[MACE-MPA-0+D3(BJ) (machine-learned potential)] wurtzite-stannite copper cadmium germanium sulfide (Pmn21, #31), Cd-site Bi (BiCd), on 1 of 4 sublattice sites: ΔE_sub = 1.3 eV
[DFT-HSE06] Ba3ScZr2O9 (P-3m1, #164), Ba-site Sr (SrBa) (site 2 of 2), on 1 of 6 sublattice sites: ΔE_sub = 0.2 eV